HSE06 hybrid DFT run on Hf1 O2 (space group Pca2_1), Sr atom occupying a Hf lattice site, charge -1, spin 1/2, about C1 symmetry, nucleus: Hf with 7 O at 2.01 to 2.32 Å, 2.08 Å from the atom with the most spin (remark: this charge is never the stable one; the electron may be partly the host's own) finished: Voronoi spin population of the atom = -0.012 electrons, Ns↑ − Ns↓ in the atom's PAW sphere = -0.001 electrons, p-orbital spin population in the atom's PAW sphere = -0.001 electrons, d-projected spin magnetization within the atom's PAW sphere = -0.011 electrons